Simulation summary

BeZnTe$_2$ [P-4m2, tetragonal] | GGA-PBEsol | wavenumber of the lowest-lying optical phonon at the Brillouin zone centre (negative if imaginary): 72.79 1/cm | one-third of the trace of the high-frequency dielectric tensor: 8.230 | long-wavelength refractive index n$_∞$ averaged over polarisation directions: 2.869
Ni$_3$Au$_2$AgSn$_2$ [Amm2, orthorhombic] | r²SCAN | formation enthalpy: 0.07 eV/atom
Pb8Si7C [R3m], on the lattice of Sn8Si7C | r²SCAN | calculated bandgap: 0.00 eV
Ga$_2$CS [P-4m2, tetragonal], with the lattice vectors of Al$_2$CS | GGA-PBEsol (remark: doubtful: the gap is so narrow that the bands may be inverted) | harmonic mean of the directional hole effective masses: 0.328 m_0
Bi$_2$Ir [C2/m, no. 12] | HSE | density of states within about 0.2 eV of the Fermi energy: 0.388 states/eV per atom
CdAl$_2$O$_4$ (cadmium aluminate) [P2$_1$/m, monoclinic], ε$_{biax}$ = +2% in the (001) plane | r²SCAN | electron effective mass: 0.38 m_0
CuAlSiTe$_4$ [I-4, tetragonal], ε$_{biax}$ = -3% in the (001) plane | r²SCAN | calculated bandgap: 1.04 eV
TiRuAl$_5$ [P4/mmm, tetragonal], (001)-plane biaxial strain: -3%, cell clamped out of plane | LAK | density of states within about 0.2 eV of the Fermi energy: 0.332 states/eV per atom